DFT results

1. Ba-doped tetragonal (P42/nmc) Hf₀.₅Zr₀.₅O₂ with Ba on 6.25% of cation sites and compensating vacancies on 3.12% of O sites, in-plane cell vectors of the polar phase's (001) plane scaled by 0% biaxial strain, own orientation of lowest energy, one special quasi-random Hf₁₅Zr₁₅Ba₂O₆₂ cell: PBEsol (remark: not checked against measurements; the tetragonal cell is distorted, and is tetragonal only on average) shortest edge of the pseudocubic cell 5.033 Å, middle edge of the pseudocubic cell 5.114 Å, longest edge of the pseudocubic cell 5.286 Å
2. antipolar o-ZrO₂ (Pbca) with 3.12% Zn cation substitution compensated by 1.56% vacancies on the O sublattice, in-plane cell vectors of the polar phase's (001) plane scaled by +2% biaxial strain, own orientation of lowest energy, one special quasi-random Zr₃₁ZnO₆₃ cell: PBEsol (remark: not checked against measurements) shortest edge of the pseudocubic cell 4.941 Å, middle edge of the pseudocubic cell 5.150 Å, longest edge of the pseudocubic cell 5.356 Å
3. non-polar orthorhombic (Pbcn) Hf0.5Zr0.5O2 with Se on 3.12% of the anion sites, zero stress, one Hf₁₆Zr₁₆O₆₂Se₂ special quasirandom structure (SQS): r²SCAN (remark: not checked against measurements) shortest edge of the pseudocubic cell 5.003 Å, middle edge of the pseudocubic cell 5.255 Å, longest edge of the pseudocubic cell 5.754 Å
4. Ge,Sn co-doped antipolar orthorhombic Pbca ZrO₂ with 6.25% Ge and 6.25% Sn on the cation sites, zero stress, one Zr₂₈Ge₂Sn₂O₆₄ special quasirandom structure (SQS): PBEsol (remark: not checked against measurements) shortest edge of the pseudocubic cell 5.014 Å, middle edge of the pseudocubic cell 5.058 Å, longest edge of the pseudocubic cell 5.218 Å
5. ZrO₂:Ca,W (3.12 and 3.12 cat%, respectively) in the monoclinic P21/c phase, zero stress, one Zr₃₀CaWO₆₄ special quasirandom structure (SQS): LDA (remark: not checked against measurements) shortest edge of the pseudocubic cell 5.086 Å, middle edge of the pseudocubic cell 5.183 Å, longest edge of the pseudocubic cell 5.231 Å
6. Pca2₁ HfO₂ with 12.5% Ti on the cation sites, in-plane cell vectors of the polar phase's (001) plane scaled by 0% biaxial strain, own orientation of lowest energy, one special quasi-random Hf₂₈Ti₄O₆₄ cell: r2SCAN+rVV10 (remark: not checked against measurements) shortest edge of the pseudocubic cell 4.978 Å, middle edge of the pseudocubic cell 5.017 Å, longest edge of the pseudocubic cell 5.212 Å
7. Ca,Ta co-doped antipolar orthorhombic Pbca HfO₂ with 6.25% Ca and 12.5% Ta on the cation sites, zero stress, one Hf₂₆Ta₄Ca₂O₆₄ special quasirandom structure (SQS): r²SCAN (remark: not checked against measurements) shortest edge of the pseudocubic cell 5.006 Å, middle edge of the pseudocubic cell 5.069 Å, longest edge of the pseudocubic cell 5.230 Å
8. polar o-HfO₂ with 12.5% of the cations replaced by Sc and 3.12% of the O sites left vacant as compensation, in-plane cell vectors of the polar phase's (111) plane scaled by +2% biaxial strain, own orientation of lowest energy, one special quasi-random Hf₂₈Sc₄O₆₂ cell: r²SCAN (remark: not checked against measurements) shortest edge of the pseudocubic cell 5.072 Å, middle edge of the pseudocubic cell 5.109 Å, longest edge of the pseudocubic cell 5.261 Å
9. polar o-ZrO₂ with 6.25% of the cations replaced by La and 1.56% of the O sites left vacant as compensation, in-plane cell vectors of the polar phase's (111) plane scaled by +3% biaxial strain, own orientation of lowest energy, one special quasi-random Zr₃₀La₂O₆₃ cell: r2SCAN+rVV10 (remark: not checked against measurements) shortest edge of the pseudocubic cell 5.151 Å, middle edge of the pseudocubic cell 5.217 Å, longest edge of the pseudocubic cell 5.303 Å
10. ZrO₂:Ca,Ta (6.25 and 12.5 cat%, respectively) in the monoclinic P21/c phase, zero stress, one Zr₂₆Ta₄Ca₂O₆₄ special quasirandom structure (SQS): r²SCAN (remark: not checked against measurements) shortest edge of the pseudocubic cell 5.149 Å, middle edge of the pseudocubic cell 5.219 Å, longest edge of the pseudocubic cell 5.318 Å
11. polar orthorhombic Hf₀.₅Zr₀.₅O₂ (space group Pca2₁), in-plane cell vectors of the polar phase's (011) plane scaled by 0% biaxial strain, own orientation of lowest energy, one special quasi-random Hf₁₆Zr₁₆O₆₄ cell: LDA (remark: not checked against measurements) shortest edge of the pseudocubic cell 4.997 Å, middle edge of the pseudocubic cell 5.014 Å, longest edge of the pseudocubic cell 5.198 Å
12. Sr,Mo co-doped antipolar orthorhombic Pbca ZrO₂ with 3.12% Sr and 3.12% Mo on the cation sites, zero stress, one Zr₃₀SrMoO₆₄ special quasirandom structure (SQS): r2SCAN+rVV10 (remark: not checked against measurements) shortest edge of the pseudocubic cell 5.043 Å, middle edge of the pseudocubic cell 5.096 Å, longest edge of the pseudocubic cell 5.266 Å
13. N,H-codoped tetragonal HfO₂ (P42/nmc) with anion-site fractions of 1.56% N and 1.56% H, relaxed lattice, Hf₃₂O₆₂NH simulation cell: PBEsol (remark: not checked against measurements) shortest edge of the pseudocubic cell 5.046 Å, middle edge of the pseudocubic cell 5.046 Å, longest edge of the pseudocubic cell 5.158 Å
14. polar o-HfO₂ with 12.5% of the cations replaced by Al and 3.12% of the O sites left vacant as compensation, in-plane cell vectors of the polar phase's (001) plane scaled by -2% biaxial strain, own orientation of lowest energy, one special quasi-random Hf₂₈Al₄O₆₂ cell: LDA (remark: not checked against measurements) shortest edge of the pseudocubic cell 4.838 Å, middle edge of the pseudocubic cell 5.079 Å, longest edge of the pseudocubic cell 5.199 Å
15. Ge/Ti co-doped tetragonal ZrO₂ (P42/nmc) with 6.25% Ge and 6.25% Ti on the cation sites, zero stress, one Zr₂₈Ge₂Ti₂O₆₄ special quasirandom structure (SQS): LDA (remark: not checked against measurements) shortest edge of the pseudocubic cell 5.000 Å, middle edge of the pseudocubic cell 5.022 Å, longest edge of the pseudocubic cell 5.104 Å
16. polar o-Hf₀.₅Zr₀.₅O₂ with 12.5% of the cations replaced by Y and 3.12% of the O sites left vacant as compensation, in-plane cell vectors of the polar phase's (001) plane scaled by +2% biaxial strain, own orientation of lowest energy, one special quasi-random Hf₁₄Zr₁₄Y₄O₆₂ cell: r2SCAN+rVV10 (remark: not checked against measurements) shortest edge of the pseudocubic cell 5.022 Å, middle edge of the pseudocubic cell 5.181 Å, longest edge of the pseudocubic cell 5.360 Å
17. nonpolar orthorhombic Pbcn polymorph of HfO₂ at an Gd cation fraction of 6.25% and a compensating O-vacancy site fraction of 1.56%, in-plane cell vectors of the polar phase's (111) plane scaled by +3% biaxial strain, own orientation of lowest energy, one special quasi-random Hf₃₀Gd₂O₆₃ cell: PBEsol (remark: not checked against measurements) shortest edge of the pseudocubic cell 5.049 Å, middle edge of the pseudocubic cell 5.217 Å, longest edge of the pseudocubic cell 5.539 Å
18. polar o-HfO₂ with 6.25% of the cations replaced by Ba and 3.12% of the O sites left vacant as compensation, in-plane cell vectors of the polar phase's (111) plane scaled by +2% biaxial strain, own orientation of lowest energy, one special quasi-random Hf₃₀Ba₂O₆₂ cell: r²SCAN (remark: not checked against measurements) shortest edge of the pseudocubic cell 5.080 Å, middle edge of the pseudocubic cell 5.157 Å, longest edge of the pseudocubic cell 5.296 Å
19. t-ZrO₂ (P42/nmc) with 12.5% Al on cation sites, compensating O vacancies on 3.12% of O sites, and the dopants clustered on neighbouring sites, relaxed lattice, Zr₂₈Al₄O₆₂ simulation cell: HSE06 (remark: not checked against measurements; the tetragonal cell is distorted, and is tetragonal only on average) shortest edge of the pseudocubic cell 5.057 Å, middle edge of the pseudocubic cell 5.057 Å, longest edge of the pseudocubic cell 5.194 Å
20. antipolar o-Hf₀.₅Zr₀.₅O₂ (Pbca) with 3.12% Ba cation substitution compensated by 1.56% vacancies on the O sublattice, in-plane cell vectors of the polar phase's (001) plane scaled by -3% biaxial strain, own orientation of lowest energy, one special quasi-random Zr₁₆Hf₁₅BaO₆₃ cell: r2SCAN+rVV10 (remark: not checked against measurements) shortest edge of the pseudocubic cell 4.891 Å, middle edge of the pseudocubic cell 5.114 Å, longest edge of the pseudocubic cell 5.309 Å
21. antipolar orthorhombic (Pbca) Hf0.5Zr0.5O2 with Ti on 12.5% of the cation sites, clamped to the polar phase's (111) plane at +2% biaxial strain, in its own lowest orientation, one quasi-random Hf14Zr14Ti4O64 cell: PBEsol (remark: not checked against measurements) shortest edge of the pseudocubic cell 5.014 Å, middle edge of the pseudocubic cell 5.066 Å, longest edge of the pseudocubic cell 5.251 Å
22. antipolar o-HfO₂ (Pbca) with 6.25% In cation substitution compensated by 1.56% vacancies on the O sublattice, in-plane cell vectors of the polar phase's (001) plane scaled by +2% biaxial strain, own orientation of lowest energy, one special quasi-random Hf₃₀In₂O₆₃ cell: r2SCAN+rVV10 (remark: not checked against measurements) shortest edge of the pseudocubic cell 4.930 Å, middle edge of the pseudocubic cell 5.129 Å, longest edge of the pseudocubic cell 5.337 Å
23. antipolar o-HfO₂ (Pbca) with 6.25% Y cation substitution compensated by 1.56% vacancies on the O sublattice, in-plane cell vectors of the polar phase's (001) plane scaled by -2% biaxial strain, own orientation of lowest energy, one special quasi-random Hf₃₀Y₂O₆₃ cell: r2SCAN+rVV10 (remark: not checked against measurements) shortest edge of the pseudocubic cell 4.934 Å, middle edge of the pseudocubic cell 5.140 Å, longest edge of the pseudocubic cell 5.249 Å
24. antipolar orthorhombic (Pbca) ZrO2 with Lu on 6.25% of the cation sites and compensating vacancies on 1.56% of the O sites, clamped to the polar phase's (111) plane at +2% biaxial strain, in its own lowest orientation, one quasi-random Zr30Lu2O63 cell: PBEsol (remark: not checked against measurements) shortest edge of the pseudocubic cell 5.083 Å, middle edge of the pseudocubic cell 5.136 Å, longest edge of the pseudocubic cell 5.289 Å
25. polar orthorhombic (Pca21) HfO2 with Nd on 6.25% of the cation sites and compensating vacancies on 1.56% of the O sites, clamped to the polar phase's (001) plane at -2% biaxial strain, in its own lowest orientation, one quasi-random Hf30Nd2O63 cell: r²SCAN (remark: not checked against measurements) shortest edge of the pseudocubic cell 4.953 Å, middle edge of the pseudocubic cell 5.169 Å, longest edge of the pseudocubic cell 5.295 Å